Computed values

- orthorhombic Au2PdZr in Pmmn: r2SCAN stiffness matrix element C11 265 GPa, stiffness matrix element C12 134 GPa, stiffness matrix element C13 108 GPa, stiffness matrix element C22 180 GPa, stiffness matrix element C23 148 GPa, stiffness matrix element C33 273 GPa
- rhombohedral Co6Fe2NiY3 in R-3m: r2SCAN stiffness matrix element C11 182 GPa, stiffness matrix element C12 94.8 GPa, stiffness matrix element C13 82.5 GPa, stiffness matrix element C33 216 GPa, stiffness matrix element C44 43.1 GPa, stiffness matrix element C14 19.3 GPa